DFT results

At the r2SCAN meta-GGA level, an ordered alloy with Bi on 1 of 8 P sites in InP (F-43m) (neutral In8P7Bi cell of symmetry F-43m, in tension along [111], other stresses relaxed) shows a transverse strain (perpendicular to the load and to [1-10], at 1% tensile strain) of -0.2 %, a transverse strain (perpendicular to the load and to [1-10], at 2.5% tensile strain) of -0.5 %, a transverse strain (perpendicular to the load and to [1-10], at 5% tensile strain) of -1.0 %, a transverse strain (perpendicular to the load and to [1-10], at 7.5% tensile strain) of -1.4 %, a transverse strain (perpendicular to the load and to [1-10], at 10% tensile strain) of -1.7 % and a transverse strain (perpendicular to the load and to [1-10], at 12.5% tensile strain) of -1.9 %.
According to r2SCAN meta-GGA, Ni₂Si (No. 62) (Co₂Si-type, b < a < c, uniaxial tension along [100], all other stress components relaxed) has a transverse strain (along [010], at 1% tensile strain) of -0.3 %, a transverse strain (along [010], at 2.5% tensile strain) of -0.8 %, a transverse strain (along [010], at 3.8% tensile strain) of -1.2 %, a transverse strain (along [010], at 4.4% tensile strain) of -1.4 %, a transverse strain (along [010], at 5% tensile strain) of -1.7 % and a transverse strain (along [010], at 6.2% tensile strain) of -2.1 %.
According to r2SCAN meta-GGA, SZn (No. 216) (tensile axis ∥ [110], all other σij = 0) has a transverse strain (along [001], at 1% tensile strain) of -0.6 %, a transverse strain (along [001], at 2.5% tensile strain) of -1.6 %, a transverse strain (along [001], at 5% tensile strain) of -3.2 %, a transverse strain (along [001], at 7.5% tensile strain) of -4.9 %, a transverse strain (along [001], at 10% tensile strain) of -6.7 % and a transverse strain (along [001], at 12.5% tensile strain) of -8.5 %.
At the r2SCAN meta-GGA level, an ordered alloy formed by replacing 1 out of every 8 Ti atoms with Fe in NTi (No. 225) (neutral Ti7FeN8 cell of symmetry Fm-3m, in tension along [100], other stresses relaxed) shows a transverse strain (perpendicular to the load and to [010], at 15% tensile strain) of -2.2 %, a transverse strain (perpendicular to the load and to [010], at 17.5% tensile strain) of -2.5 % and a transverse strain (perpendicular to the load and to [010], at 20% tensile strain) of -2.9 %.
At the r2SCAN meta-GGA level, an ordered alloy formed by replacing 1 out of every 16 Ge atoms with O in Ge (No. 227) (neutral Imm2 Ge₁₅O cell, uniaxial tension along [111], other stress components relaxed) (remark: the cell distorts with no load, and only one orientation of that was followed) shows a transverse strain (perpendicular to the load and to [01-1], at 15% tensile strain) of -1.4 %, a transverse strain (perpendicular to the load and to [01-1], at 17.5% tensile strain) of -1.5 %, a transverse strain (perpendicular to the load and to [01-1], at 20% tensile strain) of -1.7 % and a transverse strain (perpendicular to the load and to [01-1], at 22.5% tensile strain) of -1.7 %.
According to r2SCAN meta-GGA, CaO (No. 225) (tensile axis ∥ [111], all other σij = 0) (remark: past the first instability in r2SCAN) has a transverse strain (perpendicular to the load and to [1-10], at 35% tensile strain) of 0.1 %, a transverse strain (perpendicular to the load and to [1-10], at 37.5% tensile strain) of 0.6 %, a transverse strain (perpendicular to the load and to [1-10], at 40% tensile strain) of 1.1 %, a transverse strain (perpendicular to the load and to [1-10], at 42.5% tensile strain) of 1.7 %, a transverse strain (perpendicular to the load and to [1-10], at 45% tensile strain) of 2.3 % and a transverse strain (perpendicular to the load and to [1-10], at 47.5% tensile strain) of 2.9 %.
At the r2SCAN meta-GGA level, AlNi (No. 221) (tensile axis ∥ [210], all other σij = 0) (remark: past the first instability in r2SCAN) shows a transverse strain (along [001], at 45% tensile strain) of -10.4 %.
At the r2SCAN meta-GGA level, an ordered alloy with Al on 1 of 16 Cu sites in Cu (Fm-3m) (neutral Cu15Al cell of symmetry Im-3m, in tension along [110], other stresses relaxed) shows a transverse strain (along [001], at 8.1% tensile strain) of -8.3 %, a transverse strain (along [001], at 8.8% tensile strain) of -9.1 % and a transverse strain (along [001], at 10% tensile strain) of -11.1 %.